DFT results

the reaction CoOI(g) + e⁻ → CoO⁺(g) + I⁻(g) + e⁻ was studied in PBE0-D3(BJ)//ωB97X-D3(BJ) (remark: not checked against measurements), where its thermochemical onset at 0 K equals 8.55 eV.
the reaction TiHCl$_{2}$(g) + e⁻ → TiHCl⁺(g) + Cl⁻(g) + e⁻ was studied in PBE0-D3(BJ)//ωB97X-D3(BJ) (remark: not checked against measurements), where its thermochemical onset at 0 K equals 8.89 eV.
Within CCSD(T)//ωB97X-D3(BJ), the process e⁻ + InCl$_{2}$(NH$_{2}$) → InCl$_{2}$ + NH$_{2}$⁻ (dissociative attachment, gas phase) (remark: not checked against measurements) is found to have a thermochemical onset at 0 K of 2.26 eV.
the gas-phase dissociative ionization e⁻ + Mo(CO)(CNMe) → Mo(CNMe) + CO⁺ + 2 e⁻ (CNMe: methyl isocyanide) was studied in B2GP-PLYP-D3(BJ)//ωB97X-D3(BJ) (remark: not checked against measurements; a ground state's spin is unsure; spin-contaminated), where its thermochemical onset at 0 K equals 15.96 eV.